Computed values

Task: estimate the MACE-MPA-0 (machine-learned potential) result for ScAlBi2O6 (Cm) (remark: doubtful: the cell and its end members may not have kept one structure).
Answer: energy of mixing from ScBiO3 and AlBiO3 in the C2/m structure 10.43 meV/atom